crystal, space group, case, method, remark, result
interstitial O2 molecule in amorphous In-Ga-Zn oxide (In:Ga:Zn = 1:1:2), -, "next to a void, where at charge 0 it settles as molecular O2 in the triplet state, both O atoms lacking bonds to metal cations", DD-PBE0, "a learned potential made the glass; not checked against measurements, and a related check on crystals missed; one site in one model; includes a lasting rearrangement of the glass", E_CBM - E(0/−2) 0.98 eV; E_CBM - E(0/−1) 1.03 eV; E_CBM - E(−1/−2) 0.94 eV
CaO(100) at zero adsorbate coverage, -, "ligand transfer O* + Hhfac → O-H* + hfac*, which hands hfac to a top Ca atom (originally bonded to 5 O), 1.37 nm² supercell", HSE06-D3(BJ)//r2SCAN+rVV10, not checked against measurements, ΔE_rxn (separated reactants → product) -3.07 eV
"layer-doped Pca21 HfO2 (La cation fraction 12.5%, adjacent cation planes parallel to the ab plane filled in succession, charge compensated by vacancies on 3.12% of the O sublattice)", -, "zero external stress, Hf28La4O62 periodic cell, one domain, index 1 for the long axis and 3 for the polar axis, pointing along P relative to fluorite", r2SCAN+rVV10, not checked against measurements; the polar phase is strongly distorted, "piezoelectric strain constant d33 -2.2 pm/V; piezoelectric strain constant d31 -0.2 pm/V; piezoelectric strain constant d32 -1.3 pm/V; piezoelectric strain constant d15 -0.2 pm/V; piezoelectric strain constant d24 5.9 pm/V; effective piezoelectric coefficient d33,f of a clamped film along c -2.75 pm/V"
beta-N4Si3, -, "carbon–vacancy defect pair (C(Si)–v(N)), N sublattice position coordinated by 3 Si atoms, mean separation 1.74 Å, total spin magnetization 0 μB (charge state -1), 1 μB (charge state -2), metastable state of the -1 defect", r2SCAN + one-dimensional multiphonon theory with HSE06 coupling, "other routes probably dominate; such values missed their lab check badly, and real capture can be far faster", "direct non-radiative multiphonon capture cross-section for holes at 300 K, defect initially in charge state -2 3.8e-24 cm²"
amorphous In-Zn oxide (In:Zn = 2:1), -, "10 O atoms (those within 4 Å of the defect) at interstitial H (charge -1; as H on metal; nearest metals In at 2.0 Å, In at 2.1 Å, In at 2.8 Å, In at 3.0 Å and Zn at 3.0 Å)", DFT-r2SCAN, "not checked against measurements; a learned potential made the glass; usually not the lowest form at this charge; includes a lasting rearrangement of the glass; without the cell's charged background, about 0.2 eV higher per unit of positive charge", average initial-state O 1s core-level binding energy shift relative to the same atoms in the defect-free structure 0.02 eV
"Ta(CH3)2(NH)Cl* → Ta(CH3)2Cl* + NH* on TaN(10-11) (ε phase, N-term.)", -, -, r2SCAN+rVV10//rev-vdW-DF2, this method puts whole depositions too far uphill, "energy change of the surface reaction, each species adsorbed on its own 0.28 eV"
NO adsorbate on a Si/Ti-terminated (131) slab of C54-type TiSi2 (bulk axes a < b < c), -, -, r2SCAN+rVV10//rev-vdW-DF2, the same calculation in rev-vdW-DF2 missed its lab check on binding energies, "ΔG_ads (harmonic approximation, 200 °C, 10 Pa) -2.53 eV; ΔG_ads (harmonic approximation, 300 °C, 10 Pa) -2.27 eV; ΔG_ads (harmonic approximation, 400 °C, 10 Pa) -2.01 eV"
ZnSe (F-43m) with Li replacing 1.56% of the Zn atoms (3.4×10²⁰ cm⁻³), -, "without spin-orbit coupling, periodic arrangement of neutral dopant atoms, undoped bulk r2SCAN cell dimensions", TASK on r2SCAN geometries, the same calculation in HSE06 missed its lab check, "Burstein–Moss shift of the undoped host at the same hole concentration in the rigid-band approximation 0.172 eV; optical m* (undoped host, RBA, same hole density p) 0.680 m0; unscreened plasma energy of the undoped host in the rigid-band approximation at the same hole concentration 0.834 eV"
bare Au(111), -, "reaction W(CO)6 → W(CO)5* + CO* (dissociative adsorption), 1.16 nm² cell", RPBE//r2SCAN+rVV10, r2SCAN+rVV10 missed its lab check on barriers; a barrierless path may exist, "surface reaction barrier from the adsorbed reactant, E_act 1.88 eV; transition state energy with respect to the isolated reactants 2.27 eV; reverse reaction barrier 0.64 eV; ΔE‡_overall, largest rise from any state to a subsequent one 2.27 eV"
diamond (C), -, "sulfur-vacancy complex (S(C)–v(C)), charge -1, spin 1/2, about D3d symmetry, nucleus: C with 4 C at 1.54 to 1.55 Å, 5.67 Å from the atom with the most spin, mean of 6 alike", PBEsol on HSE06 geometries, -, isotropic ¹³C hyperfine coupling constant 6.07 MHz; ¹³C anisotropic hyperfine parameter b (A∥ = a + 2b) 0.51 MHz; Voronoi atomic spin population ρ 0.004 electrons
splitting of chemisorbed HCl into chlorine and hydrogen adatoms on Ru(0001) pre-covered by chlorine at 6.9 atoms/nm², -, supercell area of 1.02 nm², harmonic transition-state theory on r2SCAN+rVV10//rev-vdW-DF2, the same calculation in rev-vdW-DF2 missed its lab check on clean surfaces' barriers; an adsorbed state may be short-lived; the saddle is mainly another motion than the bond's breaking, log10 of the forward rate constant in s⁻¹ at 200 °C 11.3; log10 of the forward rate constant in s⁻¹ at 300 °C 11.5; log10 of the forward rate constant in s⁻¹ at 400 °C 11.7
adsorbate-free Co(0001), -, "O atom (bonded to C) of intact adsorbed CO, coverage 1.19 × 10¹⁴ cm⁻²", r2SCAN ΔSCF on r2SCAN+rVV10 geometries, -, BE(O 1s) relative to the Fermi edge with single-line experimental calibration 530.74 eV
ordered Hf0.5Zr0.5O2, "Pc, no. 7", "lanthanum–vacancy defect pair (La(Zr)–v(O)), 1Hf+2Zr-coordinated O site (mean 2.11 Å), net spin polarization 1 μB in the -2 charge state and 0 μB in the -3 charge state", DFT-r2SCAN, one charge is never the lowest (negative U); the host also self-traps holes; such values missed their lab check, FWHM at 0 K of the luminescence from hole capture by a centre of charge -3 0.44 eV
hydrogen-terminated 4H-SiC(0001) with one Si-H bond per top-layer Si atom, -, "etch step (*C)3Si• + BCl3(g) → (*C)3SiCl + BCl2(g) (the dangling bond taking Cl from BCl3), cell area 0.98 nm²", HSE06-D3(BJ)//r2SCAN+rVV10, on the hexagonally stacked one of this polytype's two terraces, "theoretical electronic gap of the starting thin slab model, counting surface states 2.21 eV; E_HOMO (slab, before reaction, vs. vacuum) -5.63 eV; LUMO level of the slab before the etch step (E_vac = 0) -3.42 eV; theoretical thin-slab band gap including surface states at the transition state 1.08 eV; theoretical post-step slab gap (thin slab, incl. surface states, free of gaseous products) 3.42 eV; E_HOMO − E_vac of the slab (after the step, any gaseous product desorbed) -6.67 eV"
AlN, -, "iridium dopant on an aluminum site, charge 0, spin 1, about C3v symmetry, nucleus: Al with 4 N at 1.88 to 1.91 Å, 3.21 Å from the atom with the most spin, mean of 3 alike", DD-PBE0 on HSE06 geometries, the isotropic part lacks core polarization, a_iso(²⁷Al) 5.77 MHz; ²⁷Al anisotropic hyperfine constant b (A∥ = a + 2b) 0.57 MHz
a shorted capacitor of polar (Pca21) ZrO2 (001) between Mo(110) electrodes, -, "8 cation planes thick, bcc Mo strained to fit the film, abrupt single-domain model, polarization counted from cubic fluorite, with 1/2 O added and 1/2 H added for each outermost cation at its top interface, polarized away from the top interface", PBEsol on r2SCAN+rVV10 geometries, not checked against measurements, out-of-plane internal field E_int in the film (positive if parallel to the polarization) 0.8 MV/cm
[Sr(HSO4)(H2O)7]+ in water, -, "square antiprismatic, singlet, ligand bound by 1 sulfuryl O, protonated at sulfuryl O; ligand, in any protonation state: sulfate", B3LYP-D4/C-PCM with 12 explicit outer waters, -, mean Sr–O_sulfuryl distance 2.641 Å; mean Sr–O(aqua) distance 2.661 Å; number of H-bonds donated to outer-shell waters 10; no. of H-bonds accepted from outer H₂O 7
W_Si near the Si4O5N2/Si(001) interface, -, "d = 1.4 Å from interface 2 into a-Si4O5N2, first shell 1 N / 3 O", DFT-HSE06, one site in one model, "net spin moment of the cell at charge 0 0.00 Bohr magnetons; nearest-neighbour distance of the W atom (W–O), q = 0 1.823 Å; IAO partial charge on W (charge state 0) 1.39 e"
zincblende BN, -, "hydrogen dopant on a nitrogen site, +1 charge state with 1 unpaired e⁻", PBEsol (partly with r2SCAN force constants) + T-matrix, "not checked against measurements; the defect's scattering is probably a little low; a charged defect's resonance can depend on the cell's size; leaves out scattering by the defect's spin or reorientation; from a small supercell, whose images affect the defect strongly", "frequency of the lowest phonon-scattering resonance, sharp or broad, determined from scattering phase shifts 23 THz"
gaseous Al(CH2Ph)Cl2, -, name: (benzyl)dichloroaluminium, G0W0@ωB97X-D3(BJ)//ωB97X-D3(BJ), not checked against measurements, "ionisation energy of occupied level 8, counted from the highest, degenerate levels grouped 12.4 eV; ionisation energy of occupied level 9, counted from the highest, degenerate levels grouped 13.3 eV; ionisation energy of occupied level 10, counted from the highest, degenerate levels grouped 13.3 eV; ionisation energy of occupied level 11, counted from the highest, degenerate levels grouped 13.9 eV; ionisation energy of occupied level 12, counted from the highest, degenerate levels grouped 14.3 eV; ionisation energy of occupied level 13, counted from the highest, degenerate levels grouped 14.6 eV"
O3(ads) → O2(ads) + O(ads) on Me-amd-precovered (2.5 nm⁻²) Ir(111), -, "1.61 nm² cell, Me-amd: N,N'-dimethylacetamidinate", RPBE//rev-vdW-DF2, an adsorbed state may be short-lived; no saddle was found on the path, height of the proposed path's energy maximum above the individually adsorbed products 2.09 eV
GaN, -, "oxygen–tin defect pair (O(N)–Sn(Ga)), defect charge 0, Cs point symmetry", HSE06 at r2SCAN's lattice, -, ⟨d(O–Ga)⟩ over 3 Ga neighbors of the defect O 1.900 Å
"Rh(CH2CHCH2)(CO)2* on O-precovered Rh(111), 7.9 O nm⁻²", -, supercell area of 1.01 nm², r2SCAN+rVV10//rev-vdW-DF2, "the same calculation in rev-vdW-DF2 missed its lab check on clean surfaces; the layer rearranges into a higher form than its reference, and a lower one may exist; the search may have missed a lower arrangement of the layer; the slab's lower magnetic state isn't used", adsorption energy ΔE_ads (exothermic negative) -2.57 eV; coverage-induced change in adsorption energy from the clean surface (positive if weaker) 1.21 eV
beta-Ga2O3, C2/m, "Bi on Ga's site, on the Ga site with 6 O neighbours at a mean 2.00 Å, net spin 0 μB at charge +2 and 1 μB at charge +1", DD-r2SCAN, such values missed their lab check, FWHM at 0 K of the luminescence from electron capture by a centre of charge +2 0.62 eV